the product complex of the gas-phase ligand exchange Rh(hfac)(CO)2 + SiH2Cl2 → RhCl(CO)2 + SiH2ClOC(CF3)(CHC(CF3)(O)) (singlet; hfac: hexafluoroacetylacetonate) was studied in PW6B95-D3(BJ)//ωB97X-D3(BJ) (remark: not checked against measurements), where its H(298 K) − ΣH(free reactants, 298 K) equals 1.7 kJ mol⁻¹.

Within r²SCAN+rVV10, a free-standing (011) film of 8 cation layers cut from polar orthorhombic (Pca21) Hf0.5Zr0.5O2 (polar axis c, Hf and Zr in alternate planes, with 1 × (O added as a peroxide) on each face per 37 Å² cell, faces named by its polarization as cut) (remark: not checked against measurements; the film left that phase as it relaxed, and what it became depends on the search; rough) is found to have a triplet energy relative to the singlet of 3.7 eV.

An O atom (bonded to 1 In and 2 Ga; 2.72 Å from the defect) at an O vacancy with one H 2.5 Å away (charge -1; as H on metal; the missing O was bonded to 3 In; the metals nearest to the vacant site are In at 1.6 Å, In at 1.9 Å, In at 2.2 Å, Ga at 3.2 Å and In at 3.5 Å) in indium gallium oxide (amorphous, 1 In per 1 Ga) was studied in LAK on r²SCAN geometries (remark: such values missed their lab check; a learned potential made the glass; metals trap two of the electrons, and in HSE06 such forms are almost never as stable as charge +1), where its electric quadrupole coupling constant C_Q of the O-17 nucleus equals 6.11 MHz.

Within r²SCAN+rVV10, one Pb atom on free-standing monolayer 1H-MoSe2 with a vacancy of one Mo and three of its Se neighbours (cut from the upper face) (at the transition state for passing through) is found to have an atom height above the monolayer mid-plane of -0.82 angstrom, a Bader charge of Pb of 0.45 e, a Hirshfeld spin population of Pb, N↑ − N↓ of 0.01 Bohr magnetons, a total magnetic moment of 0.0 Bohr magnetons, a shortest lead–selenium distance of 2.68 angstrom and a shortest lead–molybdenum distance of 2.82 angstrom.

a free-standing (111) film of 5 cation layers cut from polar orthorhombic (Pca21) ZrO2 (polar axis c, with 1 HCl taken up on each face per 46 Å² cell) was studied in PBEsol on r²SCAN+rVV10 geometries (remark: not checked against measurements; it may have no barrier to the lower form; sensitive to the arrangement of H; only metastable), where its vacuum level (VL) offset of the +P face with respect to the −P face equals -1.21 eV.

substitutional Pd at the Ni site 1.4 Å below the Al-terminated NiAl(100) surface was studied in RPBE on rescaled rev-vdW-DF2 geometries (remark: the same calculation in rev-vdW-DF2 missed its lab check on pure metals; the clean slab may be magnetic), where its Pd_Ni defect formation energy (μ_Pd from solid Pd, μ_Ni from ferromagnetic bulk Ni) equals -0.24 eV.

Substitutional Re on the C site (Re_C) in 4H-SiC (4H polytype, C k site, charge state +3, Re relaxed off-site, free-carrier scattering neglected, defect concentration 1×10²⁰ cm⁻³) was studied in r²SCAN + T-matrix and Boltzmann transport (remark: this method missed its lab check on dopants that give free carriers; the defect's scattering is probably a little low), where its mean phonon-defect scattering rate at 2 THz (force-constant perturbation only) equals 0.24 ns⁻¹, its mean phonon-defect scattering rate at 3 THz (force-constant perturbation only) equals 1.3 ns⁻¹, its mean phonon-defect scattering rate at 4 THz (force-constant perturbation only) equals 5.0 ns⁻¹, its mean phonon-defect scattering rate at 6 THz (force-constant perturbation only) equals 120 ns⁻¹, its mean phonon-defect scattering rate at 8 THz (force-constant perturbation only) equals 140 ns⁻¹ and its mean phonon-defect scattering rate at 12 THz (force-constant perturbation only) equals 190 ns⁻¹.

Within DFT-r2SCAN, an O atom (neighbours In at 2.10 Å (which has 6 O), In at 2.11 Å (5 O), In at 2.14 Å (6 O); 2.56 Å from the defect) at an O vacancy holding two H (charge 0; as two H on metals; the missing O was bonded to 3 In; nearest metals In at 2.0 Å, In at 2.3 Å, In at 2.5 Å, Zn at 2.9 Å and In at 3.4 Å) in indium zinc oxide (amorphous, 5 In per 1 Zn) (remark: not checked against measurements; a learned potential made the glass; with the core hole its sign may differ) is found to have an O 1s BE shift (initial state only) vs. mean O BE of the defect-free film of -0.81 eV and an initial-state contribution to the O 1s binding energy shift, referenced to the same atom with no defect present of -0.91 eV.

Within HSE06 on r²SCAN geometries, an In atom (bonded to 5 O at 2.04 to 2.36 Å) in amorphous indium gallium zinc oxide with an atomic ratio of In:Ga:Zn = 5:1:3 (defect-free, melt-quenched sample 6) (remark: such values missed their lab check, which had only other elements; a learned potential made the glass) is found to have a ¹¹⁵In NMR quadrupolar coupling parameter C_Q of -186 MHz.

Within r²SCAN+rVV10, HfSSe on GaSe with the S plane at the interface (S-Hf-Se upward), AbbA CaB stacking (atomic planes listed from the bottom, A/B/C for anions, layers strained to share one in-plane unit cell) (remark: not checked against measurements) is found to have a valence band maximum with respect to the top-side vacuum level, at 0.17 of the Γ→K distance of -6.060 eV, a layer 1 character of the valence-band maximum (bottom layer = 1) of 88 %, a layer 2 character of the valence-band maximum (bottom layer = 1) of 12 %, a M-point conduction-band minimum (CBM) measured from the upper-surface vacuum level of -5.010 eV, a projected weight of the lowest-energy conduction band state on layer 1 from the bottom of 1 % and a projected weight of the lowest-energy conduction band state on layer 2 from the bottom of 99 %.

Within rev-vdW-DF2, Al(N(CH3)3) adsorbed on Al-terminated Ni2Al3(10-11) is found to have a net Bader charge of the adsorbate of -0.06 e, a work function change upon adsorption at one adsorbate per 1.21 nm² of -1.26 eV and a highest unscaled harmonic adsorbate frequency ω_max of 3037 cm^-1.

the reaction Ru(C6H6)(chd)* → Ru(cyclo[CH2CHCHCHCHCH])(C6H6)* + H* on Al-terminated RuAl(100) precovered with 6.2 CH3 per nm² (1.61 nm² cell, chd: 1,3-cyclohexadiene) was studied in rev-vdW-DF2, where its d(C–H) at the transition state for the bond being cleaved equals 1.93 angstrom, its imaginary frequency of the transition state (magnitude, rigid slab) equals 233 cm^-1, its Bader charge on the adsorbate in the transition state (net) equals 0.04 e and its zero-point energy contribution to the forward activation barrier equals -0.09 eV.